Calculated properties

## ThNiPb (F-43m)
hybrid DFT (HSE06) results
calculated band gap: 0.52 eV